orthorhombic HfNbB2 (Amm2, #38) by r2SCAN meta-GGA -> average Bader volume per Hf atom 12.7 Å³, average Bader volume per Nb atom 14.4 Å³, average Bader volume per B atom 10.7 Å³
triclinic Ni7Cu4Zn (P-1, #2) by r2SCAN meta-GGA -> average Bader volume per Ni atom 11.1 Å³, average Bader volume per Cu atom 10.8 Å³, average Bader volume per Zn atom 10.5 Å³
monoclinic Ni2IrZn (Cm, #8) by r2SCAN meta-GGA -> average Bader volume per Ni atom 10.8 Å³, average Bader volume per Ir atom 16.5 Å³, average Bader volume per Zn atom 10.5 Å³
monoclinic LaSb2P (Pm, #6) by r2SCAN+rVV10 -> average Bader volume per La atom 22.5 Å³, average Bader volume per Sb atom 29.3 Å³, average Bader volume per P atom 29.0 Å³
La2NiScS5 (Cmc21) by r2SCAN meta-GGA -> average Bader volume per La atom 20.2 Å³, average Bader volume per Ni atom 12.4 Å³, average Bader volume per Sc atom 10.3 Å³, average Bader volume per S atom 25.1 Å³
trigonal ScGaTeO6 (P-31c, #163) by r2SCAN meta-GGA -> average Bader volume per Sc atom 8.7 Å³, average Bader volume per Ga atom 6.8 Å³, average Bader volume per Te atom 8.3 Å³, average Bader volume per O atom 12.8 Å³
tetragonal ordered Hf0.5Zr4.5Zn (P4/mmm, #123) by r2SCAN meta-GGA -> average Bader volume per Hf atom 24.5 Å³, average Bader volume per Zr atom 20.7 Å³, average Bader volume per Zn atom 23.3 Å³
Rb2BaNpTe4 (P2/m) by r2SCAN+rVV10 -> average Bader volume per Rb atom 31.1 Å³, average Bader volume per Ba atom 29.0 Å³, average Bader volume per Np atom 23.4 Å³, average Bader volume per Te atom 54.1 Å³
NdB4 (P4/mbm) by r2SCAN meta-GGA -> average Bader volume per Nd atom 17.5 Å³, average Bader volume per B atom 9.1 Å³
tetragonal Ho5Ir3 (P4/ncc, #130) by r2SCAN meta-GGA -> average Bader volume per Ho atom 17.3 Å³, average Bader volume per Ir atom 32.1 Å³
monoclinic Y8CoCu2 (C2/m, #12) by r2SCAN meta-GGA -> average Bader volume per Y atom 21.8 Å³, average Bader volume per Co atom 39.6 Å³, average Bader volume per Cu atom 35.3 Å³
Tl6ICl5 (C2/m) by r2SCAN+rVV10 -> average Bader volume per Tl atom 31.9 Å³, average Bader volume per I atom 47.4 Å³, average Bader volume per Cl atom 32.0 Å³